[r2SCAN+rVV10] Pt3P4 [P1]: average volume per atom = 15.7 Å3/atom
[r2SCAN] SrNbO2 [I4/mmm]: average volume per atom = 15.2 Å3/atom
[r2SCAN+rVV10] Cd5SeS4 [R3m, no. 160]: average volume per atom = 25.7 Å3/atom
[r2SCAN] Sr2ZnO2(SeO4) [P21]: average volume per atom = 15.2 Å3/atom